Calculated properties

boron ad-atom on a single freestanding sheet of 2H-phase MoTe2
functional: DFT-HSE06
remark: the same atoms are lower as another defect; such sites, shapes and spins missed their lab check
h_B above the outer atomic plane (q = 0): 0.12 Å
net atomic charge of B from Bader analysis, charge state 0: -0.27 e
μ_spin, net, at charge -1: 2 μB
d_NN(B–Mo), q = -1: 2.13 Å
h_B above the outer atomic plane (q = -1): 0.02 Å
net atomic charge of B from Bader analysis, charge state -1: -0.25 e